Computed values

harmonic transition-state theory on rev-vdW-DF2 run on dissociation of adsorbed CH3O into adsorbed CH3 and O on the Al/Co-terminated CoAl(110) surface (remark: this method missed its lab check on barriers) finished: log10 of the forward rate constant in s⁻¹ (200 °C) = -1.4, log10 of the forward rate constant in s⁻¹ (300 °C) = 1.2, log10 of the forward rate constant in s⁻¹ (400 °C) = 3.0, log10 of the backward rate constant in s⁻¹ (300 °C, per site at unit coverages) = -5.3
PBEsol + non-self-consistent spin-orbit coupling on rescaled r2SCAN geometries run on Ru (P63/mmc), free-standing 2.35 nm thick (0001) film, 11 atomic layers finished: density of states at the Fermi level = 0.866 states/(eV atom)
hybrid DFT (HSE06) run on LuB2C2 (P4/mbm, tetragonal), after r2SCAN structural relaxation finished: mean Fermi velocity = 9.85 ×10⁵ m/s
HSE06 ΔSCF on r2SCAN+rVV10 geometries run on hydroxylated wurtzite ZnO(0001), with 5.6 bridging OH per nm², C atom (in C2H5Zn; bonded to 2 H, C and Zn) of the adsorbed product of the step O-H* + ZnEt2 → O-ZnEt* + C2H6, coverage 0.92 per nm² (remark: not checked against measurements; the slab has an unscreened polarization field; the product may have lower forms) finished: core-level C 1s binding-energy shift (relative to C bonded to 2 H, C and Zn in gaseous ZnEt2) = -2.26 eV
HISS run on β-trisilicon tetranitride, Fe interstitial (Fe_i), total magnetic moment 2 μB for q = 0 and 3 μB for q = -1, metastable configuration at q = -1 (remark: such values missed their lab check) finished: emission width at 0 K (hole capture at charge -1) = 0.62 eV
r2SCAN+rVV10 run on a 4-atom Co cluster on α-cristobalite SiO2(101) with 4.9 Si-CH3 per nm² (remark: this method missed its lab check; reactions weren't searched for, so a lower one may exist) finished: energy of a form that breaks surface bonds, relative to the lowest intact form = -0.51 eV
RPBE//rev-vdW-DF2 run on elementary step Al(CH3CH(CH2)CH3)3* + ScCl3* → Al(CH3CH(CH2)CH3)3Cl* + ScCl2* on Al3Sc(111) with mixed Al/Sc termination (remark: this method puts whole depositions too far uphill) finished: reaction energy (each species adsorbed separately) = 0.84 eV
rev-vdW-DF2//r2SCAN+rVV10 run on initially bare NiSi(010), in the setting Pnma, whose b is the shortest axis, after adsorbing 7.1 I per nm², 1.13 nm² cell (remark: a rebuilt layer, which a real surface needn't reach; the starting surface has a lower form) finished: work function = 5.24 eV, change in work function from the unmodified surface = 0.37 eV
optB88-vdW//rev-vdW-DF2 run on Co/Si-terminated CoSi(100) with adsorbed CH3CN (remark: the same calculation in rev-vdW-DF2 missed its lab check) finished: adsorption energy (negative if bound) = -1.27 eV, formation energy (against CH4(g), NH3(g) and H2(g)) = 2.03 eV
harmonic transition-state theory on optB88-vdW//rev-vdW-DF2 run on elementary step HCOOH* → CHOH* + O* over Mo(110) in the presence of 1.7 adsorbed PhEt molecules per nm², 1.75 nm² cell, PhEt: ethylbenzene (remark: the same calculation in rev-vdW-DF2 missed its lab check on clean surfaces' barriers; the search may have missed a lower arrangement of the layer; any barrier to entering the layer is left out) finished: log10 of the reaction probability per collision from the gas (300 °C, if the layer doesn't block it) = 0.0
DFT (r2SCAN) run on wurtzite GaN (P63mc), F on N's site, charge +2 (remark: such values missed their lab check, which had only other elements) finished: initial-state Ga 2p binding-energy shift from the perfect crystal (mean over 3 atoms 2.2 Å from the defect's centre) = 1.55 eV, initial-state Ga 2p binding-energy shift from the perfect crystal (one atom 2.3 Å from the defect's centre) = 1.54 eV
rev-vdW-DF2 run on reaction Ru(Me-amd)2(CO)* → Ru(Me-amd)(CO)* + Me-amd* on Ru/Si-terminated CsCl-type RuSi(110), Me-amd: N,N'-dimethylacetamidinate (remark: this method missed its lab check) finished: activation barrier from the adsorbed reactant = 0.62 eV
LAK run on ScCuGe (P-62m), r2SCAN structure finished: product ρλ of resistivity and mean free path (constant mean free path, along a) = 78.9 ×10⁻¹⁶ Ω m², product ρλ of resistivity and mean free path (constant mean free path, along c) = 32.4 ×10⁻¹⁶ Ω m², product ρλ of resistivity and mean free path (constant mean free path, from the conductivity's mean over directions) = 53.4 ×10⁻¹⁶ Ω m²
rev-vdW-DF2//r2SCAN+rVV10 run on wurtzite CoO(0001) with 5.7 bridging OH per nm² (a model of cobalt's native oxide), reaction [C6H5N]H* + MoCl5 → [C6H5N]MoCl4* + HCl at a full inhibitor layer of aniline (bound by aniline + OH* → C6H6N* + H2O; 3.6 per nm²), 1.40 nm² cell (remark: not checked against measurements; from a constrained structure, not a true saddle; its electronic state is in doubt; this method nearly closes the oxide's gap) finished: transition-state energy (relative to the separated reactants) = -0.85 eV
detailed balance with unit sticking on r2SCAN+rVV10//rev-vdW-DF2 run on CH3CHCH2 adsorbed on the W (110) facet (remark: the same calculation in rev-vdW-DF2 missed its lab check on binding energies) finished: log10 of the desorption rate constant in s⁻¹ (200 °C) = -5.6, log10 of the desorption rate constant in s⁻¹ (300 °C) = -1.6, log10 of the desorption rate constant in s⁻¹ (400 °C) = 1.3
HSE06-D3//r2SCAN+rVV10 run on MgCp2 adsorbed on Si(100)-(2×1), with one OH and one H on each dimer, and every OH on the same side of the row, molecular adsorbate, areal density 0.85 nm⁻² (remark: not checked against measurements) finished: adsorption energy (negative if bound) = -0.70 eV
DD-r2SCAN run on zinc blende SiGe, Mn-on-Si substitution (MnSi), chemically ordered alloy, total spin moment of 3 μ_B in the 0 charge state and 4 μ_B in the -1 charge state (remark: may be a broken-symmetry spin state; other motions may carry the capture; such barriers missed their lab check, and real ones can be far lower) finished: Marcus capture barrier (hole capture at charge -1) = 0.40 eV
rev-vdW-DF2//r2SCAN+rVV10 run on adsorbed ZnCl2 on bare amorphous InGaZnO4, molecular adsorbate, areal density 0.86 nm⁻² (remark: not checked against measurements; one small patch, and a learned potential made the glass) finished: adsorption energy (negative if bound) = -2.39 eV
CCSD(T)//ωB97X-D3(BJ) run on gaseous ZnMeEt, name: ethyl(methyl)zinc finished: vertical ionization energy = 9.04 eV
ωB97M-V/SMD//B3LYP-D4 run on hydrolytic cleavage of the germanium–oxygen bond of the GeO2 model compound GeCl2(OH)-OGeH3 by H2O in an aqueous medium, associative mechanism, in pure water, 3 extra water molecules treated explicitly (remark: this method missed its lab check) finished: electronic energy of the reactant complex relative to the separated reactants = -34.2 kJ/mol, electronic energy of the first transition state relative to the separated reactants (Ge-O forms) = -28.5 kJ/mol, electronic energy of the first intermediate relative to the separated reactants (adduct) = -37.8 kJ/mol, electronic energy of the second transition state relative to the separated reactants (H transfer) = -25.7 kJ/mol, electronic energy of the second intermediate relative to the separated reactants (adduct) = -35.3 kJ/mol, electronic energy of the third transition state relative to the separated reactants (H transfer) = -28.3 kJ/mol
r2SCAN+rVV10 run on Ni3 on S-deficient monolayer MoS2 (freestanding, one S vacancy per 16 top S sites), most stable structure located, not reacted with the substrate (remark: this method missed its lab check) finished: energy per atom relative to the bulk metal = 1.02 eV, binding energy per atom against free atoms (positive if bound) = 3.83 eV
LAK on r2SCAN geometries run on c-Ge (Fd-3m) at a substitutional Al doping level of 2.0×10²⁰ cm⁻³ (atomic fraction 0.463%), periodic charge-neutral doping, pristine r2SCAN lattice constants, SOC not included, using the L-valley conduction band edge (remark: not checked against measurements) finished: calculated band gap of the undoped host = 0.754 eV
DFT (r2SCAN) run on polar orthorhombic (Pca21) Hf0.5Zr0.5O2 with Al on 6.25% of the cation sites and compensating vacancies on 1.56% of the O sites, (001) film at -1% biaxial strain, one quasi-random Hf15Zr15Al2O63 cell, single domain, axis 1 the long one and 3 along the polarization as counted from fluorite (remark: not checked against measurements) finished: piezoelectric constant e33 = -0.97 C/m², piezoelectric constant e31 = -1.60 C/m², piezoelectric constant e32 = -1.67 C/m², piezoelectric constant e15 = -0.26 C/m², piezoelectric constant e24 = 1.01 C/m²
ωB97M(2)//PBE0-D3(BJ) run on the gas-phase reaction NHBr2 → NBr2 + H (remark: not checked against measurements) finished: bond dissociation enthalpy at 298 K = 348.1 kJ/mol